Simulation summary

The band of the bend of OH bonded to Hf (one mode per cell) at the reacting site before the step OH* + CF3COOH → O2CCF3* + H2O on hydroxylated monoclinic HfO2(-111), with 2.3 terminal OH and 2.3 bridging OH per nm² (1.3 nm² cell) was studied in DFT-PBEsol (remark: such values missed their lab check in r2SCAN+rVV10), where its harmonic wavenumber equals 685 cm-1. Within DD-RSH-CAM, Hg incorporated on the Ga sublattice in wurtzite GaN (remark: a charge may not be stable; this method missed its lab check) is found to have a transition level above valence band (+1/0) of 0.58 eV, a transition level below conduction band (+1/0) of 3.06 eV, a transition level above valence band (0/-1) of 1.10 eV and a transition level below conduction band (0/-1) of 2.53 eV. Experiment gives GaN (P63mc) a defect level above the valence band of 0.41 eV (for Hg, acceptor). Mo incorporated on the Sc sublattice in ScAl3 [Pm-3m] (rich limits set by the pure elements or spontaneous vacancies, ignoring other compounds) was studied in PBEsol on r2SCAN geometries (remark: not checked against measurements), where its solution energy (Al-rich, Mo from bulk Mo) equals -0.21 eV and its solution energy (Sc-rich, Mo from bulk Mo) equals 1.68 eV. A C atom (in C4H10AlO; bonded to 3 H and Al) of reacted AlMe2(OiPr) (split into C4H10AlO (on Mo) and CH3 (on Mo)) on adsorbate-free Mo(110) (coverage 0.89 per nm²) was studied in r2SCAN ΔSCF on r2SCAN+rVV10 geometries (remark: not checked against measurements; other products may be lower; the hole is probably overscreened in this small cell; a charge-transfer final state, so the main line may lie higher), where its core-level C 1s binding-energy shift (relative to C bonded to 3 H and Al in gaseous AlMe2(OiPr), after adding the adsorbate-free surface's work function) equals -1.23 eV and its final-state (screening) part of the C 1s shift (relative to C bonded to 3 H and Al in gaseous AlMe2(OiPr), after adding the adsorbate-free surface's work function) equals -2.01 eV. Zn at the Cu(111)/TiN(111) coincidence interface with Ti-terminated TiN (one solute atom per 0.66 nm², matched at 4:3 surface cells, rotated by 30°, TiN strained by -2.4% and -2.4%) was studied in RPBE (remark: the same calculation in r2SCAN missed its lab check; an idealized interface, with no sites tried inside the TiN; the conductor would break within itself first), where its Rice-Wang change in the work of separation per solute atom (negative if embrittling) (solute on the TiN fracture surface) equals -0.09 eV. Within DFT-r2SCAN, Bi incorporated on the Si sublattice in β-Si3N4 (in its lowest form at each charge) (remark: not checked against measurements) is found to have a lowest principal value of the elastic dipole (positive if it expands the crystal) (charge +1, Fermi level at the valence band top) of 19.9 eV, a middle principal value of the elastic dipole (positive if it expands the crystal) (charge +1, Fermi level at the valence band top) of 22.7 eV and a highest principal value of the elastic dipole (positive if it expands the crystal) (charge +1, Fermi level at the valence band top) of 23.1 eV. the gas-phase dissociative ionization e⁻ + SiCl2(NMe2)2 → SiCl(NMe2)2 + Cl⁺ + 2 e⁻ was studied in r2SCAN-D4//ωB97X-D3(BJ) (remark: not checked against measurements), where its thermochemical threshold energy at 0 K equals 17.80 eV. Within r2SCAN+rVV10 on rev-vdW-DF2 geometries, an ordered monolayer of the carboxylic acid C3H6O2 (R-COOH → RCOO* + H*, R = ethyl, H* on a surface anion) on pristine (-111) facet of monoclinic-phase ZrO2 (4.51 molecules per nm², 2 per cell) (remark: not checked against measurements) is found to have a reaction energy per molecule (from the uncoated surface and the gas, negative if favourable) of -2.20 eV. Within DD-PBE0, a-In-Ga-Zn-O (In:Ga:Zn = 2:3:1) containing an H_i defect (remark: a learned potential made the glass; not checked against measurements; some of its traps are shallow in r2SCAN, and may ionise in a larger cell) is found to have a standard deviation over sites of the energy as a hydroxyl beside two trapped electrons less that as a hydride (charge -1) of 0.41 eV. Within RPBE//rev-vdW-DF2, SiH2Cl2(a) → SiHCl2(a) + H(a) on the Si-terminated (110) face of Mo3Si (remark: not checked against measurements) is found to have a reaction energy (each species adsorbed separately) of 0.24 eV. monoclinic (P21/c) ZrO2 with Ca on 3.12% of the cation sites and compensating vacancies on 1.56% of the O sites (clamped to the polar phase's (001) plane at -2% biaxial strain, in its own lowest orientation, one quasi-random Zr31CaO63 cell) was studied in DFT-PBEsol (remark: not checked against measurements), where its mean static permittivity (at fixed strain) equals 19.4, its static permittivity normal to the film (at fixed strain, with its long axis along the film's normal and its twofold axis in the film's plane) equals 16.5, its mean optical permittivity equals 5.26, its lowest principal static permittivity (at fixed strain) equals 16.2, its middle principal static permittivity (at fixed strain) equals 20.4 and its highest principal static permittivity (at fixed strain) equals 21.4. WO(CH3)F3* + H* → WOF3* + CH4* on W(110) was studied in rev-vdW-DF2, where its W-C distance in the transition state (breaking bond) equals 2.30 Å, its C-H distance in the transition state (forming bond) equals 1.43 Å, its magnitude of the transition state's imaginary frequency (rigid slab) equals 825 cm-1, its net Bader charge on the adsorbate in the transition state equals -1.57 e and its zero-point correction to the forward barrier equals 0.02 eV. Within PBEsol ΔSCF on r2SCAN+rVV10 geometries, a Si atom (bonded to 3 H and N) of intact adsorbed SiH3(NEt2) on a-Al2O3 functionalized with OH at 7.2 groups/nm² (coverage 0.90 per nm²) (remark: not checked against measurements; one small patch, and a learned potential made the glass; the surface is metastable, as it has a lower form) is found to have a core-level Si 2p3/2 binding-energy shift (relative to Si bonded to 3 H and N in gaseous SiH3(NEt2)) of 0.13 eV. Ba-substituted perovskite SrTiO3 (3 Ba on Sr sites per 4 formula units) (lowest arrangement found, (110) film clamped to the lattice of SrRuO3, space group Pmm2, pseudocubic axes a ≤ b) was studied in DFT (LDA) (remark: the same calculation in r2SCAN+rVV10 missed its lab check; for one orientation of the dopants; the cell is polar, so this may be a frozen ferroelectric's response; r2SCAN+rVV10 missed a lab check of how strain shifts anatase's soft mode; omits the quantum motion that keeps real SrTiO3 non-polar), where its soft-mode frequency along a equals 164 cm-1, its soft-mode frequency along b equals 164 cm-1, its soft-mode frequency along c equals 110 cm-1, its soft-mode share of the ionic permittivity along a equals 0.18, its soft-mode share of the ionic permittivity along b equals 0.18 and its soft-mode share of the ionic permittivity along c equals 0.16. Within r2SCAN ΔSCF on r2SCAN+rVV10 geometries, a C atom (bonded to O and Co; one of 2 alike) of intact adsorbed CoCp(CO)2 on bare Si(100), with buckled dimers (p(2×2)) (coverage 0.85 per nm²) (remark: its lab check passed, but had no case like this; partly dissociated, with a bond stretched by over 18%; less sure, as electrons probably drifted into a level that the hole pulls down) is found to have a core-level C 1s binding energy (from the vacuum level of the adsorbate-free surface, calibrated to one measured line) of 292.25 eV. Within r2SCAN+rVV10//rev-vdW-DF2, the decomposition of surface-bound NH3 to surface-bound NH2 and H on Ru(0001) with 7.9 coadsorbed O atoms per nm² (1.02 nm² cell) (remark: the same calculation in rev-vdW-DF2 missed its lab check on clean surfaces' barriers) is found to have an activation barrier from the adsorbed reactant of 1.90 eV, a reverse activation barrier from the separately adsorbed products of 1.10 eV, an energy of the transition state relative to the gas-phase reactant of 0.30 eV and an energy of the transition state less that on the clean surface, both relative to the gas of 0.36 eV. Within ωB97M-V//ωB97X-D3(BJ), the gas-phase dissociation Si(CH2Ph)(OMe)3⁺ → Si(OMe)3⁺ + CH2Ph (remark: not checked against measurements) is found to have a dissociation energy at 0 K of 1.72 eV. Pt2Ba [Fd-3m] (r2SCAN structure) was studied in DFT-r2SCAN, where its ballistic conductance per area (across the (001) plane) equals 0.368 ×10¹⁵ S/m², its ballistic conductance per area (across the (110) plane) equals 0.369 ×10¹⁵ S/m² and its ballistic conductance per area (across the (111) plane) equals 0.364 ×10¹⁵ S/m². Ti_Co in CoSi2(111) (Si-terminated, site depth 0.7 Å) was studied in rev-vdW-DF2, where its height of Ti above the clean surface's top atoms equals -0.23 Å, its displacement of Ti from the lattice site equals 0.46 Å, its distance from Ti to the nearest Si equals 2.57 Å, its Bader charge of Ti equals 1.13 e and its largest displacement of a host atom equals 0.55 Å. Within DFT-HSE06, CaBe2Ge2-type Ir2YSi2 (r2SCAN structure) is found to have a mean Fermi velocity of 6.09 ×10⁵ m/s. Within DFT-PBEsol, Co at the coincidence interface of Ir(111) with Ti-terminated TiN(111) (one solute atom per 1.02 nm², matched at 16:13 surface cells, rotated by 13.9°, TiN strained by 0.8% and 0.8%) (remark: the same calculation in r2SCAN missed its lab check; an idealized interface, with no sites tried inside the TiN; the conductor would break within itself first) is found to have a Rice-Wang change in the work of separation per solute atom (negative if embrittling) (solute on the Ir fracture surface) of -0.04 eV. a single F_Si defect 4.4 Å beneath the Si-terminated t-WSi2(112) surface was studied in r2SCAN+rVV10 on rescaled rev-vdW-DF2 geometries (remark: the same calculation in rev-vdW-DF2 missed its lab check on pure metals), where its substitution energy (F taken from gaseous HF minus ½ H2, Si returned to solid Si) equals 3.48 eV. Ru incorporated on the W sublattice in WO3 [P2_1/c] was studied in r2SCAN with HSE06 band edges (remark: less sure for a partly filled d or f shell; a lower state may be missing; the host's gap is unsure), where its transition level above valence band (-2/-4) equals 2.77 eV and its transition level below conduction band (-2/-4) equals 0.33 eV. Within r2SCAN+rVV10, the reaction SiH2Cl2(g) + H* → SiHCl2* + H2(g) (exchange with a surface group; the two bonds swap partners) at a surface Ge atom on H-covered Ge(001)-2×1 (2.56 nm² cell) (remark: not checked against measurements) is found to have an adsorption energy before reaction (negative if bound) of -0.27 eV, a reaction energy (from the separated reactants to the separated products) of -0.43 eV, a reaction energy (from the separated reactants to the adsorbed products, before desorption) of -0.50 eV and a desorption energy of the gaseous product of 0.07 eV. An N atom (in C8H14HfNO; bonded to 2 C and Hf) of the adsorbed product of the step O-Hf(C5H5)(NMe2)2* + MeOH → O-Hf(C5H5)(NMe2)(OMe)* + HNMe2 (earlier: HfCp(NMe2)3 binds at O-H and loses NMe2 as HNMe2) on α-cristobalite SiO2(101) surface with 4.9 single silanol groups per nm² (coverage 0.61 per nm²) was studied in r2SCAN+rVV10 (remark: the product may have lower forms), where its bond length N-C equals 1.45 Å, its bond length N-Hf equals 2.02 Å and its height above the adsorbate-free surface's top heavy atom equals 2.0 Å. Within rev-vdW-DF2, orthorhombic IrF6 (remark: not checked against measurements; open d shells are described poorly without a U) is found to have a harmonic free energy of formation at 200 °C (from solid Ir and F2 gas at 1 bar) of -1.195 eV/atom, a harmonic free energy of formation at 300 °C (from solid Ir and F2 gas at 1 bar) of -1.132 eV/atom and a harmonic free energy of formation at 400 °C (from solid Ir and F2 gas at 1 bar) of -1.070 eV/atom. Within optB88-vdW//rev-vdW-DF2, the reaction Ti(NH3)CpCl3* → Ti(HCl)(NH2)CpCl2* on N/Ti-terminated TiN(100) (remark: the same calculation in rev-vdW-DF2 missed its lab check; probably too high; only an estimate, as no saddle converged) is found to have an activation barrier from the adsorbed reactant of 2.95 eV. Within CCSD(T)//ωB97X-D3(BJ), the gas-phase dissociation Si(vinyl)Cl3 → Si(vinyl)Cl2 + Cl (remark: not checked against measurements) is found to have a bond dissociation energy at 0 K of 4.75 eV. An O atom (bonded to 1 In, 2 Ga and 1 Zn; 3.60 Å from the defect) at interstitial H (charge -1; as H on metal; nearest metals Zn at 1.7 Å, In at 2.0 Å, Ga at 2.4 Å, Zn at 3.0 Å and Ga at 3.1 Å) in InGaZnO4 (amorphous, quench rate = 3 K/ps) was studied in DFT-r2SCAN (remark: not checked against measurements; a learned potential made the glass; usually not the lowest form at this charge; without the cell's charged background, about 0.2 eV higher per unit of positive charge; with the core hole its sign may differ), where its initial-state O 1s binding-energy shift (relative to its element's mean in the defect-free film) equals -0.05 eV and its initial-state O 1s binding-energy shift (relative to the same atom without the defect) equals -0.07 eV. polar orthorhombic (Pca21) Hf0.5Zr0.5O2 with Al on 12.5% of the cation sites, Ti on 6.25% of the cation sites and compensating vacancies on 3.12% of the O sites (stress-free, one quasi-random Hf13Zr13Al4Ti2O62 cell) was studied in DFT (LDA) (remark: not checked against measurements; a more distorted form of the stress-free polar phase is lower), where its mean optical permittivity equals 5.17. A vacancy–H defect pair (V_{O}–H_{i}) in cuprite (Cu2O) (charge +1, D2d but nearly Td symmetry) was studied in RPBE at r2SCAN's lattice (remark: the H fills the vacancy), where its mean distance from H to 4 Cu neighbours (for the defect's H, 72-site cell, one k-point) equals 1.618 Å. Mg-substituted m-phase ZrO2 (P21/c) with a Mg cation fraction of 3.12% and a compensating O-vacancy fraction of 1.56% (clamped to the polar phase's (111) plane at 0% biaxial strain, in its own lowest orientation, one quasi-random Zr31MgO63 cell) was studied in HSE06 on r2SCAN+rVV10 geometries (remark: not checked against measurements; the monoclinic phase is strongly distorted), where its highest filled level relative to the polar Pca21 film's (aligned at the anions) equals -0.18 eV and its lowest empty level relative to the polar Pca21 film's (aligned at the anions) equals 0.08 eV.